First-principles data

MACE-MPA-0 (machine-learned potential) gives BaPb2O3 (Immm) a softest optical mode frequency at q = 0 (negative if unstable) of -214.4 cm-1.
LDA+U predicts that MgV2O2F8 (C2/m) has a volume per atom of 13.0 A^3/atom.
DFT (PBEsol) gives tetragonal CaPdZn<sub>6</sub> (P4/mmm, #123) a K<sub>0</sub> of 71 GPa.
HSE06 hybrid DFT gives rhombohedral Rb<sub>2</sub>Au<sub>6</sub>SiGe (R3m, #160) a maximum zone-centre vibrational frequency of the computational cell of 311.4 cm-1 and a ΔH<sub>mix</sub> relative to RbAu<sub>3</sub>Si (R3m) and RbAu<sub>3</sub>Ge (R3m) of -1.371 meV atom⁻¹.
DFT (PBEsol) predicts that monoclinic Ga<sub>4</sub>BNP<sub>4</sub> (Cm, #8) has a CBM effective mass of 0.33 m_e.
r2SCAN meta-GGA predicts that rhombohedral MgB (R-3m, #166) (remark: without LO-TO splitting) has a highest optical phonon frequency at Γ of 637 cm-1.
PBEsol+D3 gives orthorhombic SrZn<sub>2</sub>O<sub>3</sub> (Immm, #71) a hole effective mass m<sub>h</sub>* harmonically averaged over directions of 0.999 m_e.
rVV10 gives Cu7Sn (Fm-3m) a volume per atom of 13.6 A^3/atom.
PET-OMat-S (machine-learned potential) predicts that TaV4W (F-43m) has a volume per atom of 14.7 A^3/atom.
DFT (PBEsol) gives trigonal CsGaSbH (P3m1, #156) a volume per atom of 27.4 A^3/atom.
EAM (force field) gives orthorhombic MoAu<sub>5</sub> (Cmmm, #65) (remark: not the ground state) a volume per atom of 17.1 A^3/atom.
SCAN+rVV10 predicts that WAlInO6 (No. 163) has a CBM effective mass of 1.03 m_e.
r2SCAN meta-GGA gives orthorhombic Na<sub>2</sub>Ag<sub>2</sub>Al (Immm, #71) a mass density of 4.164 g cm⁻³, a mean nearest-neighbour distance of 2.829 Å, a unit cell dimension a of 4.331 Å, a unit cell dimension b of 5.608 Å, a c lattice constant of 9.482 Å and a mean distance d<sub>avg</sub> of the 15 nearest atoms from the Na site of 3.434 Å.
r2SCAN meta-GGA predicts that cubic CrCo<sub>2</sub>In (Fm-3m, #225) has a mass density of 9.026 g cm⁻³, a mean nearest-neighbour distance of 2.572 Å, a unit cell dimension a of 5.939 Å and a mean distance d<sub>avg</sub> of the 8 nearest atoms from the Cr site of 2.572 Å. In experiments on it, a = 6.06 Å (Heusler).
HSE06+BSE predicts that KAuS (Cmcm) has an electron–hole binding energy of the lowest direct excitonic state of 0.568 eV.
MACE-MPA-0 (machine-learned potential) predicts that tetragonal LaAgMo<sub>2</sub>O<sub>8</sub> (silver lanthanum double molybdate) (I-4, #82) (at 10 GPa) has a volume per atom of 13.1 A^3/atom.